At the optB88-vdW//rev-vdW-DF2 level, Hf(CH3O)(CH3)* → Hf(CH3O)* + CH3* on the Si-terminated HfSi(210) surface (b < c < a) (remark: this method puts whole depositions too far uphill) shows an energy of reaction with all species adsorbed separately of 1.15 eV.

At the r2SCAN with semicore states level, the 8 Ga atoms in amorphous indium gallium zinc oxide with an atomic ratio of In:Ga:Zn = 5:1:3 (quenched structure 5, no defects) (remark: such values missed their lab check; a learned potential made the glass) shows an all-site mean magnitude of C_Q (eQV_zz/h) for ⁷¹Ga of 12.4 MHz and a mean gallium-71 quadrupolar coupling magnitude C_Q for the 7 atoms with 4 oxygen nearest neighbours of 12.5 MHz.

At the r²SCAN level, interstitial P diffusion in TiSi2 [Fddd] (at rest P takes a site of Si and pushes that atom out, with a the shortest axis and c the longest, at the highest saddle for diffusion along [100], P next to 4 Si and 5 Ti, host Si displaced off the lattice sites) shows a P LVM energy (lowest of 3 modes, fixed host) of 22 meV, a second-lowest of the three local vibrational mode energies of P (host atoms fixed) of 37 meV and a highest P vibrational frequency ħω in the rigid-lattice approximation of 49 meV.

At the rev-vdW-DF2 level, the band of the C-H stretch of CH bonded to two C and Rh (the higher in wavenumber of 2 such; 4 modes per cell) at the reacting site after the step RuCp2 → Ru(C5H5)* + C5H5* on clean Rh(111) surface (cell covering 1.0 square nanometres) (remark: such values missed their lab check in r2SCAN+rVV10; the product may have lower forms) shows a harmonic freq. (intensity-weighted avg.) of 3085 cm^-1.

At the rev-vdW-DF2//r2SCAN+rVV10 level, the reaction N(g) → N(surface) on initially clean W(110) after adsorption of 10.6 N atoms per nm² (simulation cell with a 0.85 nm² cross-section parallel to the surface) (remark: r2SCAN+rVV10 missed its lab check; a rebuilt layer, which a real surface needn't reach) shows an average ΔE of reaction over the coverage range from zero to the present coverage of -6.79 eV.

At the r2SCAN+rVV10 level, the band of the antisymmetric Si-N stretch of NH bonded to two Si (the higher in wavenumber of 2 such; one mode per cell) at the reacting site after the step N-H* + Si(nPr)Cl3 → N-Si(nPr)Cl2* + HCl on β-Si3N4(0001) with 6.0 NH2/nm² and 6.0 NH/nm² (cell covering 1.5 square nanometres) (remark: the product may have lower forms) shows a mean bond length ⟨r⟩ of the stretching bonds of 1.698 Å, a Cartesian force constant of the bonded pair projected onto the bond axis of 22.1 eV/Å² and a band composition (share of the assigned motion) of 79 %.

According to transition-state theory with Eckart tunneling on ωB97M-V//ωB97X-D3(BJ), GeH3OH + H2O → GeH2(OH)2 + H2 (gas-phase protonolysis) (remark: this method missed its lab check on rates) has a common logarithm of the high-pressure limiting rate coefficient in cm³ molecule⁻¹ s⁻¹ at 100 °C of -35.5, a common logarithm of the high-pressure limiting rate coefficient in cm³ molecule⁻¹ s⁻¹ at 200 °C of -31.0, a common logarithm of the high-pressure limiting rate coefficient in cm³ molecule⁻¹ s⁻¹ at 300 °C of -27.9 and a common logarithm of the high-pressure limiting rate coefficient in cm³ molecule⁻¹ s⁻¹ at 400 °C of -25.7.

At the GGA-PBEsol level, IrSi [Pnma] (MnP-type structure, axes b < a < c, in shear on (101) along [010], other stresses relaxed) (remark: not checked against measurements; in r2SCAN an instability sets in before the peak) shows a shear strain (engineering) at peak stress of 15.8 %.

According to r2SCAN on HSE06 geometries, a H–Mg defect pair (H_i–Mg_C) in C [Fd-3m] (charge +1, spin 1, about C3v symmetry, nucleus: Mg with 1 H at 1.58 Å and 10 C at 1.82 to 2.59 Å, part of the defect, 1.82 Å from the atom with the most spin) has an e²qQ/h for ²⁵Mg of 16.9 MHz and a spin density integrated over the atom's Voronoi cell of 0.096 electrons.

At the r2SCAN+rVV10 level, a single Ni adatom on 1.5% biaxially tensile-strained Au(111) (remark: not checked against measurements) shows a lowest-barrier direction's hop activation energy of 0.097 eV and an exchange diffusion barrier with a surface atom of 0.565 eV.

According to HSE06 ΔSCF on r2SCAN geometries, a Cu-on-Si substitution (Cu_Si) in zinc-blende SiGe [F-43m] (an ordered alloy, charge -3, atom: Cu with 4 Ge at 2.29 Å, part of the defect) (remark: such values missed their lab check, which had only other elements; one k-point can split like atoms by about 0.3 eV) has a Cu 2p core-level shift with respect to the copper interstitial in the +1 charge state of -2.45 eV.

At the r2SCAN+rVV10 level, the ligand transfer Cl* + BBr3 → Br* + BClBr2, which hands Br to a top Ni atom (originally bonded to 5 Cl) on (10-14) surface of NiCl2 (simulation cell with a 1.44 nm² cross-section parallel to the surface) (remark: the saddle may be that of another motion) shows a zero-point vibrational energy correction to the barrier from the adsorbed state of -0.01 eV and a ZPE(TS) − ZPE(separated reactants) of 0.01 eV.

At the HSE06 on r2SCAN geometries (VASP) level, Sb_B at the (111) CTB in BP [F-43m] (rotational twin, q = 0, referenced to the corresponding bulk site) (remark: not checked against measurements; a lower structure may be missing) shows a site energy at 1.0 Å from the fault center toward the anion face (hexagonal stacking) of 0.136 eV and an E_seg (cubic stacking, 1.6 Å from the fault midplane toward the cation face) of -0.223 eV.

At the HSE level, an O vacancy with added NH near the interface of monoclinic HfO2(001) on amorphous SiO2 (6.2 Å into the amorphous SiO2 from interface 1) (remark: one site in one model) shows a total spin magnetisation in charge state +1 of 1 μ_B and a maximum on-site spin moment from Hirshfeld partitioning, on N, charge state +1 of 0.70 μ_B.

At the r2SCAN ΔSCF on HSE06 geometries level, a Si atom (bonded to 1 H at 1.49 Å and 3 Si at 2.29 to 2.34 Å; bonded to the added H; 0.9 Å into the Si from the interface) at interstitial H (charge -1; 1.0 Å into the Si from the interface) in a stack of Si4O5N2/Si(001) interface (remark: atoms' shifts narrowly missed their lab check; one small model of the interface; a bond of the stack has broken; the frozen core made Si's shifts 12% too large in test molecules) shows a Si 2p CLS vs. the average BE inside defect-free Si of -0.61 eV.

According to HSE, a Cr-on-Al substitution (Cr_Al) in AlN (charge +1, spin 1, about C3v symmetry, nucleus: Al with 4 N at 1.88 to 1.93 Å, 3.11 Å from the atom with the most spin, mean of 3 alike) (remark: the isotropic part lacks core polarization) has a ²⁷Al isotropic hyperfine coupling constant of 5.49 MHz and an axial part b of the aluminum-27 hyperfine interaction (A∥ = A_iso + 2b) of 0.90 MHz.

According to HSE, the F-for-O substitution in amorphous Ga-Zn oxide with 1 Ga to every 1 Zn (mean for 3 sites with 1 gallium and 3 zinc next to the oxygen being replaced) (remark: a learned potential made the glass; not checked against measurements; some of its traps are shallow in r2SCAN, and may ionise in a larger cell) has a (+1/-1) defect level below the bottom of the conduction band of -0.31 eV.

According to HSE06 on r2SCAN geometries, an O atom (neighbours Ga at 1.82 Å (which has 4 O), Ga at 1.87 Å (4 O), In at 2.14 Å (5 O); 2.8 Å from the defect) at an O vacancy (charge +1; the missing O was bonded to 1 In and 2 Ga; nearest metals Ga at 1.6 Å, In at 2.1 Å, Ga at 2.8 Å, In at 3.4 Å and Ga at 3.5 Å) in amorphous In-Ga oxide (In:Ga = 1:1) (remark: not checked against measurements; a learned potential made the glass) has an A_iso(¹⁷O) of -48.0 MHz, an oxygen-17 principal hyperfine parameter A of smallest magnitude of -41.0 MHz, a principal ¹⁷O hyperfine coupling constant of intermediate magnitude of -41.3 MHz and a largest-magnitude ¹⁷O A-tensor principal component of -61.8 MHz.

According to HSE, polar orthorhombic (Pca21) HfO2 with Ba on 3.12% of the cation sites and Mo on 3.12% of the cation sites (zero stress, single Hf30BaMoO64 SQS, single domain, axis 1 ∥ long axis, axis 3 ∥ P (fluorite reference)) (remark: not checked against measurements) has an elastic stiffness constant C44 of 88 GPa, an elastic stiffness constant C55 of 59 GPa and an elastic stiffness constant C66 of 114 GPa.

At the r²SCAN level, V_Ga near the interface of pseudomorphic Al0.25Ga0.75N on GaN(0001) (interface 2: N-polar GaN(000-1) against Al0.25Ga0.75N, site 4.2 Å into GaN with 4 N neighbours) (remark: one site in one model; the defect moves or rebonds away from this site; includes a wider rearrangement of the stack; a broken-symmetry spin state; the same calculation in HSE06 missed its lab check) shows an effective correlation energy U_eff at charge state +2 of -0.40 eV.

According to PBEsol + Kubo-Greenwood, a-Co2Si (melt-quenched, ferromagnetic initial moments, static lattice, two-current model) (remark: this method missed its lab check on glasses; spin mixing could raise it; a learned potential made the glass) has a residual resistivity of 155 μΩ cm.

At the LAK on r2SCAN geometries level, an O atom (bonded to 1 In and 2 Ga; 2.98 Å from the defect) at an O vacancy (charge +2; the missing O was bonded to 2 In and 1 Ga; nearest metals Ga at 2.1 Å, In at 2.2 Å, In at 2.4 Å, Ga at 2.9 Å and Ga at 3.4 Å) in amorphous In-Ga mixed oxide with a molar In-to-Ga ratio of 1:2 (remark: such values missed their lab check; a learned potential made the glass) shows an electric quadrupole coupling constant C_Q of the O-17 nucleus of 5.82 MHz.

At the LDA + Kubo-Greenwood on PBEsol geometries level, a-Ta45Ti30N25 (simulated melt quench, clamped nuclei) (remark: the same calculation in r2SCAN missed its lab check on glasses; a learned potential made the glass) shows a residual resistivity of 176 μΩ cm.

At the r2SCAN molecular dynamics level, the recoil ejection of HfF from the surface of monoclinic HfO2(-111), initially bare, with O replaced by 2 F at 3.1 per nm² (kick along the outward surface normal applied to HfF as a unit, bridging ligands included, 4 Hf-O, 2 Hf-F and 1 F-Hf surface bonds, Hf 1.78 Å beneath the topmost atom, 1.31 nm² supercell, T = 0 K) (remark: not checked against measurements; may be off, as the trajectory didn't conserve energy well) shows an estimated outward kinetic energy of the ejected HfF2O after a recoil of 16.55 eV of 0.29 eV.